First-principles data

1. Cu2AgIn3 (space group No. 8): r²SCAN formation enthalpy -0.04 eV atom⁻¹
2. CoZr3S6 (space group No. 8): r²SCAN formation enthalpy -1.59 eV atom⁻¹
3. CoTiW2S6 (space group No. 173): r2SCAN+rVV10 formation enthalpy -0.97 eV atom⁻¹
4. V4O5 (space group No. 87): r2SCAN+U formation enthalpy -2.34 eV atom⁻¹